formula & system & functional & remark & energy of the activated complex relative to the reactant in the gas phase [eV] \\
\hline
elementary step NiCl2* → NiCl* + Cl* on NiAl(110) (Al/Ni termination, CH3CH(CH2)CH3 precoverage 3.2 nm⁻²) & 0.94 nm² cell & rev-vdW-DF2 & this method missed its lab check on clean surfaces' barriers; any barrier to entering the layer is left out & -2.71 \\
surface reaction SiH(CH3)3_ads → Si(CH3)3_ads + H_ads on Ir(111) with 7.8 × 10¹⁴ cm⁻² of preadsorbed CH3 & 1.03 nm² cell & RPBE//rev-vdW-DF2 & the barrier may be too high, as the path starts above the reactants' lowest state; the layer rearranges into a higher form than its reference, and a lower one may exist & 3.15 \\
reaction Ni(dmap)2* → Ni(dmap)* + dmap* on Ni/Si-terminated NiSi(111) precovered with 10.4 O per nm² & 1.54 nm² cell, dmap: 1-dimethylamino-2-propoxide & RPBE//rev-vdW-DF2 & the layer has a lower arrangement that the search missed; the barrier may be far too high, as the path may not begin at the reactant's lowest pose; the surface itself rearranges; counts from the reactant's rearranged layer; the top may be too high, as its layer is in a higher form than the reactant's; may include a further rebuilding of the surface; a lower path may have been missed; any barrier to entering the layer is left out & 0.66 \\
reaction Rh(C2H4)2(acac)* → Rh(CH3C(O)CHC(CH2)O)(C2H4)2* + H* on Rh(211) precovered with 7.9 O per nm² & 1.78 nm² cell, acac: acetylacetonate & RPBE//rev-vdW-DF2 & the surface itself rearranges; any barrier to entering the layer is left out & 2.24 \\